Computed values

a (100)-oriented Al₃GaIn₂As₆ surface (C2/m) (13.6 Å film) was studied in vdW-DF, where its N(E) within ~0.2 eV of E_F equals 0.281 states/eV per atom.

Within MACE-MPA-0 (machine-learned potential), Sc₂GaInO₆ (Cm) is found to have a G_Hill of 46.46 GPa, a Young's modulus (Voigt–Reuss–Hill average) of 123.5 GPa, a largest normal-mode wavenumber at the simulation cell's Brillouin-zone center of 672.6 1/cm, a Poisson's ratio (Voigt–Reuss–Hill average) of 0.329, a longitudinal wave speed c_L in a polycrystal of 6.229 km/s and a transverse sound velocity v_t of the polycrystalline aggregate of 3.143 km/s.

Within AM05, a (010)-oriented marcasite-type OsP₂ surface (Pnnm) (11.8 Å film) (remark: doubtful: it includes the strain energy of another functional's geometry) is found to have a surface energy γ of 2.15 J/m2.

AlIn₃O₆ (R3) was studied in PBEsol, where its G_Hill equals 76.84 GPa, its Young's modulus (Voigt–Reuss–Hill average) equals 201.5 GPa, its elastic modulus C11 equals 319.3 GPa, its elastic modulus C12 equals 155.6 GPa, its elastic modulus C13 equals 110.6 GPa and its elastic modulus C33 equals 240.2 GPa.

Within PBE, AlY₂ScN₄ (P4̄2m) is found to have a theoretical largest energy gap near the Fermi level of 0.881 eV and a theoretical HOMO-LUMO energy gap ΔE_HL of 0.881 eV.

Within PBE, a (010)-oriented NiPtV surface (Imm2) (5.5 Å film) is found to have a surface energy γ of 2.72 J/m2.

Within TPSS, HfTa2C3 (I4/mmm) is found to have a N(E) within ~0.4 eV of E_F of 0.287 states/eV per atom.

Within PBEsol, the (11-20) surface of delafossite AgAlO2 (R-3m) (8.6 Å film) is found to have an ionisation energy of 5.20 eV.

A thin film exposing the (001) face of RbF (about 11 Å thick) was studied in PBEsol+D3(BJ), where its ionisation energy equals 5.43 eV.

Within PBEsol, Ge substituting for Al in NaAlSi (P4/nmm) (1 in 8) is found to have a N(E) within ~0.4 eV of E_F of 0.176 states/eV per atom.

A vanadium atom occupying a Mo lattice site in MoWSi₄ (Fddd) (1 in 4) was studied in vdW-DF-cx, where its N(E) within ~0.4 eV of E_F equals 0.179 states/eV per atom.

Within PET-MAD-S 1.6 (machine-learned potential), ZrHf₄C₅ (Immm) is found to have a K_0 of 215 GPa.